We ran r²SCAN+rVV10 on the reaction O-Sb(NMe2)2* + H → O-Sb(NMe2)(NMeCH2)* + H2 (hydrogen abstraction by a radical; following O-H* + Sb(NMe2)3 → O-Sb(NMe2)2* + HNMe2; the grafted Sb is bonded to one O of the surface) on α-cristobalite SiO2(101) with 4.9 single Si-OH groups per nm² (1.63 nm² surface cell) and found that its ZPE shift of the forward reaction barrier, from the adsorbed state is -0.07 eV, its zero-point energy correction to the transition-state energy relative to the separated reactants is -0.05 eV, its zero-point vibrational contribution to ΔE_ads in the pre-reaction state is 0.01 eV and its zero-point vibrational energy (ZPVE) correction to the reaction energy between separated reactants and separated products is -0.10 eV.